With r2SCAN+rVV10, we obtain for a surface Cu atom (bonded to 9 Cu, and to W of the adsorbate; 0.1 Å below the adsorbate-free surface's top heavy atom) beside the adsorbed product of the step WCl4* → WCl3* + Cl* (earlier: WCl5 dissociates at its bond to Cl) on pristine Cu(111) (surface concentration Γ = 1.14 nm⁻²) (remark: the product may have lower forms) a shortest bond length Cu-Cu of 2.44 Å, a longest bond length Cu-Cu of 2.54 Å and a bond length Cu-W (to the adsorbate) of 2.44 Å.